First-principles data

Compound & Space group & Theory & Colour CIELAB (L*) & Colour CIELAB (a*) & Colour CIELAB (b*) & Colour CIELAB (C*) \\
\hline
Ni8As & I4/mmm & DFT (r2SCAN) & 85 & -1 & 4 & 4 \\
tetragonal Y2MgIr & P4/mmm & DFT (r2SCAN) & 75 & 0.00 & 0.00 & 0.00 \\
hexagonal Sr2Si (distrontium silicide) & P6_3/mmc & DFT (r2SCAN) & 75 & -1 & -3 & 3 \\
hexagonal LaPt2B & P6_222 & DFT (r2SCAN) & 74 & -2 & 4 & 4 \\